{"compound": "Ir2ZrAl", "space_group": "P63/mmc", "method": "PBE", "density [g/cm³]": 12.31, "energy above the convex hull of competing phases [meV/atom]": 66, "cohesive energy of the solid [eV per atom]": 6.91, "N(EF) [per eV per atom]": 0.47}
{"compound": "Zr3Ti5Mo", "space_group": "P-62m", "method": "r2SCAN", "density [g/cm³]": 5.82, "energy above the convex hull of competing phases [meV/atom]": 121, "cohesive energy of the solid [eV per atom]": 5.03, "N(EF) [per eV per atom]": 1.01}
{"compound": "eldfellite-type NaV(SO4)2", "method": "r2SCAN+U", "density [g/cm³]": 2.99, "energy above the convex hull of competing phases [meV/atom]": -11}
{"compound": "MgTa2Si2", "space_group": "P4/mbm", "method": "r2SCAN", "density [g/cm³]": 9.30, "cohesive energy of the solid [eV per atom]": 5.72, "N(EF) [per eV per atom]": 0.49}
{"compound": "KCo4S4", "space_group": "Cmmm", "method": "r2SCAN", "density [g/cm³]": 3.60, "energy above the convex hull of competing phases [meV/atom]": 60, "cohesive energy of the solid [eV per atom]": 4.09, "N(EF) [per eV per atom]": 0.19}
{"compound": "Ti2WC3", "space_group": "P-3m1", "method": "PBE", "density [g/cm³]": 8.53, "energy above the convex hull of competing phases [meV/atom]": 35, "cohesive energy of the solid [eV per atom]": 7.66, "N(EF) [per eV per atom]": 0.30}
{"compound": "Ba2PdO2F2", "space_group": "I4/mmm", "method": "PBE", "density [g/cm³]": 6.02, "energy above the convex hull of competing phases [meV/atom]": 52, "cohesive energy of the solid [eV per atom]": 4.82, "N(EF) [per eV per atom]": 0.53}
{"compound": "LiScIrSb", "space_group": "F-43m", "method": "PBE", "density [g/cm³]": 9.05, "energy above the convex hull of competing phases [meV/atom]": -10, "cohesive energy of the solid [eV per atom]": 4.72}